{"formula": "the gas-phase dissociative electron attachment e⁻ + InMe2(OH2) → InMe(OH2)⁻ (as loosely held pieces) + CH3", "xc": "r²SCAN-D4//ωB97X-D3(BJ)", "remark": "not checked against measurements", "0 K thermochemical limit for the reaction [eV]": 0.78}
{"formula": "dissociative ionization of gaseous Si(NH₂)₃ by electron impact to give Si(NH₂)₂ + NH₂⁺ + 2 e⁻", "xc": "CCSD(T)//ωB97X-D3(BJ)", "remark": "not checked against measurements", "0 K thermochemical limit for the reaction [eV]": 13.48}
{"formula": "dissociative electron attachment to gas-phase In(OH)₃ forming OH⁻ and In(OH)₂", "xc": "B2GP-PLYP-D3(BJ)//ωB97X-D3(BJ)", "remark": "not checked against measurements", "0 K thermochemical limit for the reaction [eV]": 1.75}
{"formula": "the gas-phase dissociative electron attachment e⁻ + Ta(NtBu)(OH) → Ta(OH) + NtBu⁻", "xc": "PBE0-D3(BJ)//ωB97X-D3(BJ)", "remark": "not checked against measurements", "0 K thermochemical limit for the reaction [eV]": 5.88}
{"formula": "gas-phase ion-pair formation e⁻ + Ni(EtCp) → Ni⁺ + EtCp⁻ + e⁻", "xc": "B2GP-PLYP-D3(BJ)//ωB97X-D3(BJ)", "remark": "not checked against measurements", "0 K thermochemical limit for the reaction [eV]": 8.70}
{"formula": "dissociative attachment of a free electron to YCl₃(NH₃) (gas phase, products YCl₂(NH₃)⁻ and Cl)", "xc": "ωB97M-V//ωB97X-D3(BJ)", "remark": "not checked against measurements", "0 K thermochemical limit for the reaction [eV]": 4.80}
{"formula": "gas-phase dissociative ionization e⁻ + GaCl2(NHtBu) → GaCl2 + NHtBu⁺ (rearranged) + 2 e⁻", "xc": "PBE0-D3(BJ)//ωB97X-D3(BJ)", "remark": "not checked against measurements", "0 K thermochemical limit for the reaction [eV]": 8.26}
{"formula": "the gas-phase dissociative electron attachment e⁻ + COS → CS⁻ + O", "xc": "CCSD(T)//ωB97X-D3(BJ)", "remark": "not checked against measurements", "0 K thermochemical limit for the reaction [eV]": 6.78}
{"formula": "gas-phase dissociative ionization e⁻ + APTES → CH3CH2OSi(OCH2CH3)CH2CH2CH2NH2 + OEt⁺ (rearranged) + 2 e⁻", "case": "parent molecule: (3-aminopropyl)triethoxysilane", "xc": "PBE0-D3(BJ)//ωB97X-D3(BJ)", "remark": "not checked against measurements", "0 K thermochemical limit for the reaction [eV]": 11.21}
{"formula": "gas-phase ion-pair formation e⁻ + RhMe(CO) → RhMe⁻ + CO⁺ + e⁻", "xc": "ωB97M-V//ωB97X-D3(BJ)", "remark": "not checked against measurements", "0 K thermochemical limit for the reaction [eV]": 15.24}
{"formula": "gas-phase ion-pair formation e⁻ + TeH(NHMe) → Te(NHMe)⁺ + H⁻ + e⁻", "xc": "B2GP-PLYP-D3(BJ)//ωB97X-D3(BJ)", "remark": "not checked against measurements; a ground state's spin is unsure", "0 K thermochemical limit for the reaction [eV]": 9.65}
{"formula": "loss of Br⁻ from YCl₂Br on gas-phase electron attachment to leave neutral YCl₂", "xc": "ωB97M-V//ωB97X-D3(BJ)", "remark": "not checked against measurements", "0 K thermochemical limit for the reaction [eV]": 1.38}